We ran r2SCAN meta-GGA on the (C_Al–Y_Al) defect complex in α-alumina (space group R-3c) (C1-symmetric defect with net charge -1) (remark: the structure may be metastable in r2SCAN) and found that its ⟨d(C–O)⟩ over 2 O neighbors of the defect C is 1.476 Å and its net spin magnetic moment is 0 μB.